Calculated properties

| Crystal | Space group | Method | d_min(Na–any atom) [Å] |
|---|---|---|---|
| sodium azide | C2/m, monoclinic | r2SCAN | 2.438 |